crystal; space group; theory; workfunction [eV]
monoclinic Ta2Nb2C3(101) surface; C2/m, no. 12; r²SCAN; 3.78
tetragonal manganese disilicide(001) surface; P4/mmm, no. 123; r²SCAN; 4.98